Computed values

Crystal & Symmetry & Case & Theory & Remark & Result \\
\hline
GeSi$_6$C & R3m & +2.4% strain along the [1$\bar{1}$00] axis, no transverse cell relaxation & r²SCAN & - & lowest optical phonon frequency at Γ (imaginary shown as negative) 91.79 1/cm \\
La3AuCu2 & P4/mmm & on the lattice of La3AuZn2 & r²SCAN & - & free-carrier plasma energy averaged over all directions 4.963 eV; unscreened plasma energy in the basal plane 5.118 eV; bare c-axis plasma frequency ω$_p$,c 4.640 eV; direction-averaged ρλ 11.95 10⁻¹⁶ Ω m²; in-plane ρλ product 11.33 10⁻¹⁶ Ω m²; out-of-plane (c-axis) ρλ product 13.42 10⁻¹⁶ Ω m² \\
CSi$_3$ & P$\bar{6}$m2 & under biaxial strain of +0.75% in the (0001) plane & GFN1-xTB (tight binding) & - & calculated band gap 0.0 eV \\
Ca$_3$MgF$_8$ & Immm & using the MgCd$_3$F$_8$ cell parameters & r²SCAN & without LO-TO splitting & maximum zone-center phonon frequency (no LO-TO splitting) 491 1/cm \\
Zr$_2$Co$_2$Ni & Immm & - & HSE06 & doubtful: it relaxed to a cell whose proportions differ from the given one's by over 8% & formation energy 0.0 eV/atom \\
Mg4ZnCd3Ga4 & P-43m & - & r²SCAN & - & lowest optical phonon frequency at Γ (imaginary shown as negative) 56.14 1/cm \\
ordered Si$_{0.75}$Sn$_{0.25}$ & Pm$\bar{3}$m & - & rev-vdW-DF2 & - & formation energy 0.6 eV/atom \\
Hf$_2$V$_3$Pt & R$\bar{3}$m & +0.75% [0001] uniaxial strain & HSE06 & - & calculated band gap 0.0 eV \\
LiCu3TiTe4 & P-43m & - & rev-vdW-DF2 & without LO-TO splitting & maximum zone-center phonon frequency (no LO-TO splitting) 330 1/cm \\
Rb$_2$CaCl$_2$I$_2$ & I4/mmm & pressurized to 1.5 GPa & PBEsol & - & mean atomic volume 34 Å³/atom \\
CrAs$_2$ & P6$_3$/mmc & - & SOGGA11 & - & lowest optical phonon frequency at Γ (imaginary shown as negative) 60.74 1/cm \\
PbAg2S2 & P-3m1 & on the lattice of BaAg2S2 & M08-SO & - & calculated direct gap E$_g$,dir 2.983 eV \\
ordered Cd$_{0.75}$Hg$_{0.25}$Se & R3m & using the Cd$_3$HgS$_4$ cell parameters & PET-OMat-S (machine-learned potential) & without LO-TO splitting & maximum zone-center phonon frequency (no LO-TO splitting) 220 1/cm \\
ScTi2Al4 & I4/mmm & - & HSE06 & - & elastic stiffness c33 196.1 GPa; elastic stiffness c44 83.58 GPa; VRH Poisson's ratio 0.213; v$_L$ (polycrystal) 7.836 km s⁻¹; isotropic aggregate V$_S$ 4.734 km s⁻¹; θ$_D$ from the mean sound velocity 601.2 K \\
Ba2GaTaO6 & Fm-3m & - & PBEsol & doubtful & m$_h$* (harmonic average over directions) 1.258 m_e \\
Ag$_2$HfAs$_2$ & P$\bar{3}$m1 & - & r²SCAN & - & mean atomic volume 20 Å³/atom \\
HfTa$_2$NbC$_4$ & Pmm2 & - & PBEsol & - & density of electronic states g(E) within roughly 0.2 eV on either side of the Fermi level 0.324 states/eV per atom; G$_{VRH}$ 224.5 GPa; E$_{VRH}$ 543.9 GPa; VRH Poisson's ratio 0.211; v$_L$ (polycrystal) 6.981 km s⁻¹; isotropic aggregate V$_S$ 4.224 km s⁻¹ \\
KNaMg$_2$As$_2$ & P4mm & - & LDA & - & m$_e$* 0.13 m_e \\
GeC & P4$_2$/mnm & - & r²SCAN & - & average ε$_∞$ 7.405; long-wavelength refractive index n$_∞$ averaged over polarisation directions 2.721; birefringence (n$_e$ − n$_o$) -0.079 \\
Mg2SbAs3 & C2 & - & r²SCAN & - & m$_e$* 0.25 m_e \\
ordered Sn$_{0.5}$Ge$_{0.25}$Si$_{0.25}$ & Fmm2 & - & r²SCAN & - & maximum distance from Si to its first-shell neighbors 2.622 angstrom \\
HfAgNiCu & Pmmm & using the HfRhNiCu cell parameters & HSE06 & - & density of electronic states g(E) within roughly 0.2 eV on either side of the Fermi level 0.653 states/eV per atom; spin polarization near the Fermi level -0.64 %; largest single-site spin moment (m$_{max}$) 0.517 Bohr magnetons \\
ordered GaAs$_{0.8}$Sb$_{0.2}$ & R3m & pressurized to 6 GPa & GFN1-xTB (tight binding) & without LO-TO splitting & maximum zone-center phonon frequency (no LO-TO splitting) 286 1/cm \\
YLuAl6 & No. 187 & - & PBEsol & - & lowest optical phonon frequency at Γ (imaginary shown as negative) 107.8 1/cm; basal-plane ρ$_e$-ph at 300 K 23.95 micro-ohm cm; phonon contribution to the c-axis resistivity at 300 K 12.86 micro-ohm cm; λ$_{ep}$ 0.313; electronic mean free path at T = 300 K 9.604 nm \\